compound & case & theory & remark & isotropic hyperfine parameter a(⁶⁹Ga) [MHz] & anisotropic part (A∥ − a_iso)/2 of the ⁶⁹Ga hyperfine interaction [MHz] \\
\hline
alpha-GaN & Mn_Ga-Va_Ga associate, charge +1, spin 2, about C1 symmetry, nucleus: Ga with 4 N at 1.93 to 1.96 Å, 6.11 Å from the atom with the most spin & r2SCAN on HSE06 geometries & a state with opposed spins is lower; the ground state is unsure; the isotropic part lacks core polarization; in a test radical the isotropic part was over 25% off the all-electron value & -24.5 & 0.27 \\